[G0W0@r2SCAN] B1 YP: τe at 2 eV (G₀W₀) = 10.92 fs, electron λ_inel (2 eV, G₀W₀) = 10.2 nm, electron λ_inel (5 eV, G₀W₀) = 2.5 nm, G0W0 hole lifetime at 2 eV = 9.5 fs, inelastic mean free path (IMFP) of 2 eV holes from G₀W₀ = 2.8 nm
[r2SCAN+rVV10] CdGaSbTe (space group Pca21), (010) surface: E_vac − E_VBM = 4.9 eV